DFT results

CdHgSTe (No. 156), -1.5% biaxial strain in the (0001) plane, other dimensions held / Stillinger-Weber (force field) / energy relative to the unstrained cell: 4.832 meV/atom / mean in-plane stress, positive in tension: -1.809 GPa
AuCu3-type ThSn3 (Pm-3m), -2% biaxial strain in the (001) plane / GGA-PBEsol (remark: doubtful) / energy relative to the unstrained cell: 4.381 meV/atom
Cu$_{2}$HgSiSe$_{4}$ (No. 82), -0.8% biaxial strain in the (001) plane / GGA-PBE / energy relative to the unstrained cell: 0.659 meV/atom
La$_{2}$ScAlO$_{6}$ (No. 87), +3% biaxial strain in the (001) plane, other dimensions held / GGA-PBE / energy relative to the unstrained cell: 22.68 meV/atom / mean in-plane stress, positive in tension: 9.114 GPa
SbNbN2Cl2 (R3m), +4.5% shear strain between [1-100] and [0001] / r2SCAN+rVV10 / energy relative to the unstrained cell: 1.538 meV/atom / shear stress: 0.663 GPa
NdNiPdAl$_{3}$ (No. 194), -1.5% biaxial strain in the (0001) plane, other dimensions held / SevenNet-0 (machine-learned potential) / energy relative to the unstrained cell: 6.224 meV/atom / mean in-plane stress, positive in tension: -3.951 GPa
Al$_{3}$GaS$_{6}$ (No. 146), +1.5% uniaxial strain along [0001] / GGA-PBEsol / energy relative to the unstrained cell: 1.678 meV/atom / uniaxial stress, positive in tension: 2.263 GPa
Ge7Si (Cmm2), +2% biaxial strain in the (001) plane, other dimensions held / Tersoff (force field) / energy relative to the unstrained cell: 10.57 meV/atom / mean in-plane stress, positive in tension: 3.609 GPa
ScAl3C3 (P63/mmc), +2.25% biaxial strain in the (0001) plane, other dimensions held / GGA-PBEsol / energy relative to the unstrained cell: 15.67 meV/atom / mean in-plane stress, positive in tension: 9.874 GPa
Ca$_{2}$SnO$_{4}$ (dicalcium stannate) (No. 55), +1.2% shear strain between [100] and [010] / rigid-ion Morse (force field) / energy relative to the unstrained cell: 0.456 meV/atom / shear stress: 0.925 GPa
Ti$_{3}$C$_{2}$Ge (No. 194), -1.6% biaxial strain in the (0001) plane / GGA-PBEsol / energy relative to the unstrained cell: 9.446 meV/atom / mean in-plane stress, positive in tension: -7.044 GPa
Rb2SnO2 (P212121), -1.5% biaxial strain in the (001) plane / GGA-PBE / energy relative to the unstrained cell: 1.658 meV/atom / mean in-plane stress, positive in tension: -0.702 GPa
In$_{3}$Al$_{2}$GaSe$_{6}$, ultrathin sheet, +1.5% biaxial strain in its plane / WC / energy relative to the unstrained cell: 3.114 meV/atom / mean in-plane stress, positive in tension: 1.141 N/m
Ga4InN5 (R-3m), +1% biaxial strain in the (0001) plane / GFN1-xTB (tight binding) / energy relative to the unstrained cell: 1.608 meV/atom / mean in-plane stress, positive in tension: 2.170 GPa
Ag$_{2}$InGaSe$_{4}$ (No. 82), +2.4% biaxial strain in the (110) plane, other dimensions held / GGA-PBEsol / energy relative to the unstrained cell: 10.79 meV/atom / mean in-plane stress, positive in tension: 2.768 GPa
MoSe2, sheet, +2% uniaxial strain in its plane, at right angles to a shortest lattice vector, other dimensions held / GGA-PBE / energy relative to the unstrained cell: 4.123 meV/atom / uniaxial stress, positive in tension: 2.012 N/m
FeNiSi$_{2}$ (No. 4), -1.5% biaxial strain in the (001) plane / GGA-PBE / energy relative to the unstrained cell: 6.214 meV/atom / mean in-plane stress, positive in tension: -5.993 GPa
rutile TiO2 (P42/mnm), +1.2% biaxial strain in the (001) plane / PET-OMat-S (machine-learned potential) / energy relative to the unstrained cell: 3.166 meV/atom / mean in-plane stress, positive in tension: 3.895 GPa
Ni$_{2}$GeSi (No. 26), +1.5% biaxial strain in the (001) plane / PET-MAD-S 1.6 (machine-learned potential) / energy relative to the unstrained cell: 2.799 meV/atom / mean in-plane stress, positive in tension: 2.334 GPa
B1 zinc(II) oxide, +2% uniaxial strain along [110] / PBEsol+D3 / energy relative to the unstrained cell: 2.662 meV/atom / uniaxial stress, positive in tension: 4.194 GPa
Br2Cs4FH (Cmmm, No. 65), -3.6% (010) biaxial strain, out-of-plane dimension fixed / GGA-PBE / energy relative to the unstrained cell: 10.62 meV/atom / mean in-plane stress, positive in tension: -1.305 GPa
Ba3Mn2O8 (R-3m), +1.5% uniaxial strain along [0001] / SevenNet-l3i5 (machine-learned potential) / energy relative to the unstrained cell: 0.976 meV/atom / uniaxial stress, positive in tension: 1.288 GPa
RhCo$_{2}$ (No. 187), +2% uniaxial strain along [0001] / MACE-MPA-0 (machine-learned potential) / energy relative to the unstrained cell: 5.119 meV/atom / uniaxial stress, positive in tension: 6.588 GPa
Mg$_{2}$CdZnSe$_{4}$ (No. 6), +2% uniaxial strain along [100] / r2SCAN+D3(BJ) / energy relative to the unstrained cell: 2.254 meV/atom / uniaxial stress, positive in tension: 1.438 GPa